Simulation summary

Formula, Symmetry, Case, Theory, Remark, Result
surface reaction C2H5_ads → CH3CH_ads + H_ads on single-crystal Ir(111), -, -, harmonic transition-state theory on r²SCAN+rVV10//rev-vdW-DF2, the same calculation in rev-vdW-DF2 missed its lab check on barriers, "log10 of the forward rate constant in s⁻¹ at 200 °C 11.0; log10 of the forward rate constant in s⁻¹ at 300 °C 11.3; log10 of the forward rate constant in s⁻¹ at 400 °C 11.5; log10 k_b (s⁻¹ per site, unit coverages) at 300 °C 8.3"
Cl substituting for Ru at the Σ3 (112)[1-10] symmetric tilt grain boundary in CsCl-type RuAl, -, 4.59 solute atoms per nm², r²SCAN + Landauer transport, this method missed its lab check on pure metals' clean boundaries; may not be converged, excess specific resistance relative to the clean boundary 2.44 fΩ m²; ASR (area-specific resistance) 3.10 fΩ m²; 1 − T̄ (T̄ = mean electron transmission probability) 80.9 %; ballistic Landauer conductance per unit area 0.2612 ×10¹⁵ S/m²
elemental rhodium, -, "vacancy-assisted diffusion of substitutional indium on rhodium sites, path: the lowest for long-range travel", RPBE, the same calculation in PBEsol missed its lab check, "migration volume ΔV_m = ∂E_m/∂P 3.1 Å³; minimum ∂E_m/∂ε_biax over orientations, (111) plane, tensile strain positive -87 meV/%; rate of change of the diffusion barrier with equibiaxial tensile strain in the (111) plane, highest value over orientations -51 meV/%; smallest signed change in migration barrier per unit tensile strain over all orientations, uniaxial stress along [100] -126 meV/%; upper limit over orientations of the slope of hopping barrier versus tensile strain, uniaxial loading along [100] 50 meV/%"
dissociation of CCN* into CN* and C* on Ni-terminated δ-Ni2Si(100) (lattice parameters b < a < c), -, -, rev-vdW-DF2, not checked against measurements, ΔE_r (each adsorbed species calculated separately) -0.22 eV
a-In-Zn-O (cation ratio In:Zn = 2:1), -, "In atom (bonded to 6 O; 3.34 Å from the defect) at an O vacancy (charge 0; the missing O was bonded to 3 In and 1 Zn; nearest metals In at 1.7 Å, Zn at 1.8 Å, In at 2.2 Å, In at 3.0 Å and In at 3.3 Å)", LAK on r²SCAN geometries, "such values missed their lab check, which had only other elements; a learned potential made the glass; it may ionize in a larger cell", ¹¹⁵In quadrupolar coupling constant C_Q 83 MHz
amorphous phase of InGaZnO4 (270 K/ps quench), -, "O atom (bonded to 1 In, 2 Ga and 1 Zn; to 1 In, 1 Ga and 1 Zn without the defect; 3.31 Å from the defect) at interstitial H (charge +1; as a hydroxyl; nearest metals Ga at 2.5 Å, In at 2.7 Å, Zn at 3.0 Å, In at 3.2 Å and Ga at 3.6 Å)", r²SCAN, "not checked against measurements; a learned potential made the glass; without the cell's charged background, about 0.2 eV higher per unit of positive charge; with the core hole its sign may differ", initial-state O 1s binding energy relative to the average for oxygen in the defect-free film 0.38 eV; initial-state O 1s core-level binding energy shift relative to the same atom in the defect-free structure 0.71 eV
AuSb2, Pa-3, r2SCAN structure, HSE, -, "ballistic-limit conductance per cross-sectional area, current crossing the (001) plane 0.478 ×10¹⁵ S/m²; ballistic-limit conductance per cross-sectional area, current crossing the (110) plane 0.434 ×10¹⁵ S/m²; ballistic-limit conductance per cross-sectional area, current crossing the (111) plane 0.439 ×10¹⁵ S/m²"
gas-phase dissociative ionization e⁻ + ZnMe(nPr) → ZnMe + nPr⁺ (rearranged) + 2 e⁻, -, -, PBE0-D3(BJ)//ωB97X-D3(BJ), not checked against measurements, minimum energy thermochemically required for the reaction at 0 K 9.98 eV
the gas-phase reaction BMe2(NC4H8) → BMe2 + NC4H8, -, NC4H8: pyrrolidino, PBE0-D3(BJ), not checked against measurements, bond strength as the dissociation enthalpy at T = 298 K 497.3 kJ/mol; ΔS of reaction at T = 298 K and p = 1 bar 196 J/(mol K)
reaction step from WCl5* and AlH3Cl* to WHCl5* and AlH2Cl* on the W(110) facet, -, -, RPBE//rev-vdW-DF2, this method puts whole depositions too far uphill; a pose with a barely broken bond is lower, ΔE_r (each adsorbed species calculated separately) 1.06 eV
the gas-phase dissociative ionization e⁻ + ZnEt2(NHMe2) → ZnEt(NHMe2) + C2H5⁺ + 2 e⁻, -, -, r²SCAN-D4//ωB97X-D3(BJ), not checked against measurements, minimum energy thermochemically required for the reaction at 0 K 10.93 eV
gaseous WF6(PMe3), -, name: hexafluoro(trimethylphosphine)tungsten, B2GP-PLYP-D3(BJ)//ωB97X-D3(BJ), not checked against measurements, VIE 10.30 eV; adiabatic IP (cation fragments into a weakly bound complex) 7.43 eV; vertical electron affinity 1.36 eV; adiabatic EA (anion relaxes to weakly associated fragments) 2.61 eV; vertical detachment energy of the anion (weakly bound fragments) 3.73 eV
vapor-phase ligand metathesis of SiH2I2 with Zn(C2H5)2 giving SiHI2CH2CH3 and ZnH(C2H5), -, -, ωB97M-V//ωB97X-D3(BJ), not checked against measurements, enthalpic barrier at 298 K from infinitely separated reactants along the singlet reaction path 113.5 kJ/mol
Lu-Ni-Ga compound LuNiGa2, "Cmcm, orthorhombic", "after r2SCAN structural relaxation, unit cell with a < c < b", HSE, -, "ballistic-limit conductance per cross-sectional area, current crossing the (111) plane 0.522 ×10¹⁵ S/m²"
bare m-HfO2(-111) surface, -, "Si atom (in Cl4Si2; bonded to 2 Cl and Si, and to O of the surface; one of 2 alike) of reacted Si2Cl6 (split into Cl4Si2 (on Hf and O) and 2 × Cl (on Hf)), 0.76 nm⁻² coverage", r²SCAN ΔSCF on r²SCAN+rVV10 geometries, not checked against measurements; other products may be lower, "ΔBE(Si 2p3/2) vs. Si bonded to 3 Cl and Si in Si2Cl6(g) -1.16 eV; Si 2p3/2 BE shift due to initial-state effects (ref. Si bound to 3 Cl and Si in Si2Cl6 vapour) -0.26 eV; relaxation contribution to the Si 2p3/2 chemical shift, referenced to silicon bonded to 3 Cl and one Si in the free Si2Cl6 molecule -0.90 eV"
OH-terminated amorphous SiO2 (4.1 OH nm⁻²), -, "MoF6 adsorbed on a full inhibitor layer of butylphosphonic acid (bound by BuPO3H2 + OH* → PC4H10O3* + H2O; 3.4 per nm²), surface cell area 1.45 nm²", r²SCAN+rVV10, one patch of a glass that a learned potential made; the slab has a lower form, closest approach of the molecule's F to any inhibitor H atom 1.88 Å; closest approach of the molecule's Mo to any inhibitor O atom 2.14 Å; precursor Mo height above the top non-hydrogen atom of the undisturbed layer -6.1 Å; net molecular charge in the adsorbed state (Bader partitioning) -0.26 e
beta-trisilicon tetranitride, -, "P_Si-Ge_Si complex, charge state -1", r²SCAN, such values missed their lab check, "initial-state N 1s core-level binding energy shift relative to the pristine crystal for an atom 0.9 Å from the defect center -0.05 eV; initial-state N 1s core-level binding energy shift relative to the pristine crystal for an atom 1.9 Å from the defect center -0.12 eV; nitrogen 1s initial-state core-level shift (CLS) in binding energy with respect to the pristine crystal, for the one atom with the lower value among 2 inequivalent types 2.5 Å from the center of the defect -2.88 eV; initial-state N 1s core-level shift (CLS, binding-energy scale) from pristine bulk for one atom in the shell 2.5 Å from the defect center, higher in value of the shell's 2 site classes -0.27 eV; initial-state N 1s core-level binding energy shift relative to the pristine crystal for an atom 2.6 Å from the defect center -0.35 eV; initial-state Si 2p core-level binding-energy shift relative to the perfect crystal, averaged over 2 atoms 2.6 Å from the defect center -0.44 eV"
clean (100)-oriented TiN surface, -, "C atom (bonded to H and 2 C; one of 5 alike) of intact adsorbed PhSH, 0.86 nm⁻² coverage", PBEsol ΔSCF on r²SCAN+rVV10 geometries, not checked against measurements, "core-level C 1s binding-energy shift (relative to C bonded to H and 2 C in gaseous PhSH, 1.39 and 1.39 Å from its heavy neighbours, after adding the adsorbate-free surface's work function) -2.49 eV"
clean Ru(0001), -, "reaction TiCl4 → TiCl3* + Cl*, in-plane cell area 1.01 nm², pressure of the gas 10 Pa", transition-state theory on r²SCAN+rVV10, "this method missed its lab check on sticking probabilities; a higher saddle may lie on the way; other bonds change too; the product can fall back, so it assumes a further step that takes 1 s", "log10(net TOF / s⁻¹) at 150 °C, without competing reactions 0.8; log10(net TOF / s⁻¹) at 250 °C, without competing reactions 0.8; log10(net TOF / s⁻¹) at 350 °C, without competing reactions 0.8; log10(net TOF / s⁻¹) at 450 °C, without competing reactions 0.7"
the gas-phase dissociative ionization e⁻ + CuCl(OH2) → Cu(OH2) + Cl⁺ + 2 e⁻, -, -, CCSD(T)//ωB97X-D3(BJ), not checked against measurements, minimum energy thermochemically required for the reaction at 0 K 17.73 eV
amorphous InGaZnO_x (In/Ga/Zn molar ratio 5/1/3), -, "O atom (bonded to 1 In and 3 Zn; 3.41 Å from the defect) at an O vacancy (charge 0; the missing O was bonded to 1 Ga and 2 Zn; nearest metals Ga at 1.6 Å, Zn at 1.7 Å, Zn at 1.7 Å, Zn at 3.0 Å and Zn at 3.2 Å)", HSE06 on r²SCAN geometries, such values missed their lab check; a learned potential made the glass, ¹⁷O quadrupole coupling constant (C_Q) -4.92 MHz
clean Si(001)-2×1, -, "reaction SiH3CH3(g) → SiH2CH3* + H* (dissociative adsorption) at facing atoms of two dimer rows (bare Si and bare Si), 2.36 nm² cell", HSE06-D3(BJ)//r²SCAN+rVV10, "not checked against measurements; a state with two lone dangling bonds may have a lower, spin-polarized form", "reaction energy ΔE, separated reactants → product -2.15 eV"
"tetragonal (P42/nmc) Hf0.5Zr0.5O2 co-doped with Al on 12.5% and Ge on 6.25% of the cation sites, with compensating vacancies on 3.12% of the O sites", -, "unstressed, disorder represented by a single Hf13Zr13Al4Ge2O62 quasirandom cell", GGA-PBEsol, "not checked against measurements; the tetragonal cell is distorted, and is tetragonal only on average", shortest cell edge in the pseudocubic setting 5.016 Å; intermediate pseudocubic lattice constant 5.020 Å; largest of the three pseudocubic cell lengths 5.169 Å
180-degree domain wall lying in (010) in ferroelectric Pca21 Zr0.875Ti0.125O2, -, "tetragonal pattern uninterrupted at the wall, in-register polar layers, 216-site random-alloy model, one configuration only", PBEsol on r²SCAN+rVV10 geometries, not checked against measurements; the walls aren't all flat, domain-wall energy 214 mJ/m²
amorphous InGaZnO_x (In/Ga/Zn molar ratio 1/1/2), -, "O atom (neighbours Ga at 1.80 Å (which has 4 O), Zn at 1.96 Å (4 O), Zn at 1.96 Å (4 O)), pristine structure from quench run 2", LAK ΔSCF on r²SCAN geometries, not checked against measurements; a learned potential made the glass, O 1s core-level binding energy shift relative to the O average in the defect-free film -0.03 eV
amorphous InGaZnO_x (In/Ga/Zn molar ratio 1/3/2), -, "Ga atom (with a share of the trapped electrons; neighbours O at 1.83, 1.88 and 1.89 Å; nearest metal In at 2.57 Å; 2.67 Å from the defect) at an O vacancy holding one H (charge -1; as H on metal; the missing O was bonded to 2 Ga and 1 Zn; nearest metals Zn at 1.9 Å, Ga at 2.0 Å, Ga at 2.7 Å, Ga at 3.2 Å and In at 3.4 Å)", r²SCAN, "not checked against measurements; a learned potential made the glass; metals trap two of the electrons, and in HSE06 such forms are almost never as stable as charge +1; without the cell's charged background, about 0.2 eV higher per unit of positive charge; with the core hole its sign may differ", initial-state Ga 1s binding energy relative to the average for gallium in the defect-free film -0.12 eV; initial-state Ga 1s core-level binding energy shift relative to the same atom in the defect-free structure 0.09 eV
Ru substituting for Sc at the Σ5 (310)[001] symmetric tilt grain boundary in L12 Al3Sc, -, "substituting for Sc 0.4 Å from the boundary plane, one solute atom per 1.06 nm²", r²SCAN, not checked against measurements; the solute relaxes over 1 Å off that site, E_seg relative to a substitutional site in bulk Al3Sc (negative if bound) -0.65 eV
wurtzite Al0.67Sc0.33N with 4.17% B on the cation sublattice, -, "unstressed, disorder represented by a single Al30Sc16B2N48 quasirandom cell", HSE, the same calculation in r2SCAN+rVV10 missed its lab check, electromechanical coupling coefficient k_t² 23.3 %
4H-SiC, P63mc, "interstitial Ta, 4H polytype, charge 0, spin 1/2, about C3v symmetry, nucleus: Si with 4 C at 1.86 to 2.00 Å and 1 Ta at 2.47 Å, 2.47 Å from the atom with the most spin, mean of 3 alike", HSE, -, net spin within the atom's Voronoi cell 0.047 electrons; p-orbital spin population in the atom's PAW sphere 0.002 electrons; d-projected spin magnetization within the atom's PAW sphere 0.009 electrons
gas-phase reaction V(OEt)4 → V(OH)(OEt)3 + C2H4, -, -, transition-state theory on r²SCAN-D4//PBE0-D3(BJ), not checked against measurements, "log10 of the first-order rate coefficient at the high-pressure limit, in s⁻¹, at 200 °C -12.1; log10 of the first-order rate coefficient at the high-pressure limit, in s⁻¹, at 300 °C -7.6; log10 of the first-order rate coefficient at the high-pressure limit, in s⁻¹, at 400 °C -4.4"
antipolar Pbca-ZrO2 with 18.8% of the host cations replaced by ytterbium and 4.69% of the oxygen sites left vacant to compensate, -, "unstressed, disorder represented by a single Zr26Yb6O61 quasirandom cell", r²SCAN+rVV10, a more distorted form of the stress-free antipolar phase is lower, mean net Bader charge of Yb 2.21 e; mean net Bader charge of Zr 2.68 e; mean net Bader charge of O -1.36 e
bixbyite In2O3, Ia-3, "Si on In's site next to interstitial H, charge +2, on the In site with 6 O at 2.13 to 2.23 Å, atom: In with 6 O at 2.08 to 2.57 Å, 3.8 Å from the defect", PBEsol ΔSCF on r²SCAN geometries, "such values missed their lab check, which had only other elements", In 3d binding energy shift with respect to the corresponding site in the pristine bulk 0.84 eV; In 3d XPS chemical shift vs. the mean of all indium sites in the defect-free crystal 0.85 eV